Computed values

r²SCAN with semicore states predicts that an In atom (bonded to 6 O at 2.10 to 2.28 Å) in amorphous In-Zn-O with In:Zn = 2:1 (quenched sample no. 5, free of defects) (remark: such values missed their lab check, which had only other elements; a learned potential made the glass) has a C_Q(¹¹⁵In) of -158 MHz.
r²SCAN with semicore states predicts that an In atom (bonded to 6 O at 2.11 to 2.33 Å) in a-InGaZnO (In:Ga:Zn = 10:1:1) (quenched sample no. 7, free of defects) (remark: such values missed their lab check, which had only other elements; a learned potential made the glass) has a C_Q(¹¹⁵In) of 57 MHz.
r²SCAN gives an In atom (bonded to 6 O; to 5 O without the defect; 3.21 Å from the defect) at an O vacancy (charge +2; the missing O was bonded to 2 In and 1 Zn; nearest metals Zn at 2.3 Å, In at 2.5 Å, In at 2.9 Å, Zn at 3.2 Å and In at 3.2 Å) in amorphous In-Zn-O with In:Zn = 5:1 (remark: such values missed their lab check, which had only other elements; a learned potential made the glass) a C_Q(¹¹⁵In) of 291 MHz and an EFG tensor asymmetry of 0.57.
LAK on r²SCAN geometries predicts that an In atom (bonded to 6 O; 2.73 Å from the defect) at interstitial H (charge +1; as a hydroxyl; nearest metals In at 2.5 Å, In at 2.7 Å, In at 2.7 Å, In at 2.8 Å and In at 2.9 Å) in amorphous In-Ga-O with In:Ga = 2:1 (remark: such values missed their lab check, which had only other elements; a learned potential made the glass) has a C_Q(¹¹⁵In) of -244 MHz.
HSE06 on r²SCAN geometries gives an In atom (bonded to 5 O; to 6 O without the defect; 3.83 Å from the defect) at an O vacancy (charge 0; the missing O was bonded to 1 In and 2 Ga; nearest metals In at 1.7 Å, Ga at 1.8 Å, Ga at 2.6 Å, Ga at 3.1 Å and In at 3.8 Å) in a-InGaZnO (In:Ga:Zn = 3:2:1) (remark: such values missed their lab check, which had only other elements; a learned potential made the glass) a C_Q(¹¹⁵In) of -148 MHz.
HSE06 on r²SCAN geometries predicts that an In atom (bonded to 4 O and 1 H; to 5 O without the defect; 1.93 Å from the defect) at an O vacancy holding one H (charge -1; as H on metal; the missing O was bonded to 2 In, 1 Ga and 1 Zn; nearest metals Zn at 2.0 Å, Ga at 2.1 Å, In at 2.3 Å, In at 2.5 Å and In at 3.2 Å) in a-InGaZnO (In:Ga:Zn = 3:1:1) (remark: such values missed their lab check, which had only other elements; a learned potential made the glass; it may ionize in a larger cell; metals trap two of the electrons, and in HSE06 such forms are almost never as stable as charge +1) has a C_Q(¹¹⁵In) of -229 MHz.